First-principles data

Q: What does PBEsol give for Pb₂Sr₂S₂TeSe [No. 6]?
A: The energy relative to the composition-weighted average of SrPbSSe and SrPbSTe in their R3m forms is 12.08 meV/atom.